DFT results

InGaN2 (R3m), +1% biaxial strain in the (0001) plane
functional: r²SCAN
strain energy: 2.571 meV atom⁻¹
mean in-plane normal stress in the tension-positive convention: 3.143 GPa

FeSr$_{2}$O$_{2}$F$_{2}$ (I4/mmm, tetragonal), -1.2% [110] uniaxial strain
functional: PET-OMat-S (machine-learned potential)
strain energy: 1.160 meV atom⁻¹
axial stress under uniaxial loading (tensile positive): -2.030 GPa

cubic AlPt$_{3}$, (001)-plane biaxial strain: -2.4%
functional: OFR2
remark: doubtful
strain energy: 20.75 meV atom⁻¹

D019 SnFe$_{3}$, (0001)-plane biaxial strain: +1.2%
functional: MACE-MPA-0 (machine-learned potential)
strain energy: 2.075 meV atom⁻¹
mean in-plane normal stress in the tension-positive convention: 1.886 GPa

ZnMg$_{4}$O$_{5}$ (R-3m, rhombohedral), (0001)-plane biaxial strain: +1.6%
functional: PET-OMAD-S (machine-learned potential)
strain energy: 5.663 meV atom⁻¹
mean in-plane normal stress in the tension-positive convention: 5.727 GPa

Tl$_{3}$TeBr (C2/m, monoclinic), (100)-plane biaxial strain: -1.5%
functional: WC
strain energy: 1.102 meV atom⁻¹
mean in-plane normal stress in the tension-positive convention: -0.350 GPa

Al$_{2}$PAs (P-4m2, tetragonal), +2.4% [001] uniaxial strain
functional: r²SCAN
strain energy: 3.485 meV atom⁻¹
axial stress under uniaxial loading (tensile positive): 2.213 GPa

NiPtTi$_{2}$Ge$_{2}$ (R3m, rhombohedral), +1% [0001] uniaxial strain
functional: r²SCAN
strain energy: 1.171 meV atom⁻¹
axial stress under uniaxial loading (tensile positive): 2.308 GPa

antifluorite Mg$_{2}$C, (110)-plane biaxial strain: +0.75%
functional: PET-OMat-S (machine-learned potential)
strain energy: 0.752 meV atom⁻¹
mean in-plane normal stress in the tension-positive convention: 1.195 GPa

rock-salt TiC, +0.5% [110] uniaxial strain
functional: MEAM (force field)
strain energy: 0.298 meV atom⁻¹
axial stress under uniaxial loading (tensile positive): 1.761 GPa

zinc-blende InSb, (111)-plane biaxial strain: +4.5%
functional: PET-OMat-S (machine-learned potential)
strain energy: 32.03 meV atom⁻¹
mean in-plane normal stress in the tension-positive convention: 2.986 GPa

PbZrBa$_{2}$O$_{6}$ (Fm-3m, cubic), -1% [111] uniaxial strain
functional: vdW-DF-C09
strain energy: 0.897 meV atom⁻¹
axial stress under uniaxial loading (tensile positive): -1.895 GPa